Simulation summary

At the r2SCAN on HSE06 geometries level, a substitutional P impurity at the Si site paired with a substitutional P impurity at the C site (PSi–PC) in 4H-silicon carbide in P6<sub>3</sub>mc, #186 (4H polytype, charge +1, spin 1/2, on the hexagonal site of C and the quasi-cubic site of Si, about Cs symmetry, nucleus: P with 3 Si at 2.15 to 2.17 Å and 1 P at 2.20 Å, part of the defect, 2.2 Å from the atom with the most spin) (remark: this charge is never the stable one; the isotropic part lacks core polarization) shows an isotropic ³¹P hyperfine coupling constant of 343 MHz and a ³¹P anisotropic hyperfine coupling constant b (A∥ = a + 2b) of 19.8 MHz. At the r2SCAN level, a Si dangling bond (backed by three O) near the interface of SiO2 on Si(001) (model 2) (2.6 Å into the amorphous SiO2 from interface 1, total charge 0, reaction: Si• + H2S → Si-SH + H) (remark: one path at one site in one model; the bonds that change differ from those named; the released atom ends up bonded, not free; not checked against measurements) shows an energy at the top of the minimum-energy path relative to the unreacted neutral dangling bond and isolated H<sub>2</sub>S of 0.89 eV and a final-state energy on the reaction path, measured from the unreacted neutral dangling bond and isolated H<sub>2</sub>S of -0.29 eV.